Sn2Ge3C (P3m1), C-site N (N_C), on 1 of 4 sublattice sites
functional: DFT-r2SCAN
substitution energy: -0.7 eV

Sr4AgAu3Bi4 (P-43m)
functional: AM05
enthalpy of formation: -0.7 eV atom⁻¹

MnNiN2 (I-42d), Pt substituting for Ni, 1 in 8
functional: rMS-RPBEl
remark: doubtful: it includes the strain energy of another functional's geometry
substitution energy: 1.3 eV

MgCd2S3(10-10) surface (P-3m1), 6.5 Å slab
functional: DFT-PBEsol
calculated minimum direct energy gap: 0.941 eV

NaTlO2(101) surface (I41/amd), 4.3 Å slab
functional: DFT-HSE06
surface energy per unit area: 0.4 J/m²

Zr2AlN (R-3m), (11-20) surface, 4.8 Å film
functional: optPBE-vdW
mean density of states in a window of roughly ±0.2 eV centred on E_F: 0.499 states/eV per atom

FrNa2AsS4 (I-42m), Te substituting for S, 1 in 16
functional: r2SCAN+D3(BJ)-ATM
remark: doubtful: it includes the strain energy of another functional's geometry
substitution energy: 0.9 eV

HgAs2(11-20) surface (P-3m1), 7.4 Å slab
functional: DFT-r2SCAN
remark: doubtful: it includes the strain energy of another functional's geometry
surface energy per unit area: 0.1 J/m²

Ba2ZnSi2SO6 (P1), middle impurity pair
functional: DFT-HSE06
unit cell dimension a: 7.030 Å
unit-cell parameter b: 7.082 Å
unit cell dimension c: 8.600 Å
shortest S–S distance: 3.552 Å

alpha-iron disilicide(001) surface, 20.4 Å slab
functional: r2SCAN+rVV10
surface energy per unit area: 2.5 J/m²

ZrTaAlC (P63mc), (10-10) surface, 13.7 Å film
functional: DFT-HSE06
remark: doubtful: it includes the strain energy of another functional's geometry
surface energy per unit area: 2.9 J/m²

In6P2As3Sb (P2/m), neutral P monovacancy (V_P), calculated in a cell of 24 atoms
functional: DFT-PBEsol
mean density of states in a window of roughly ±0.4 eV centred on E_F: 0.368 states/eV per atom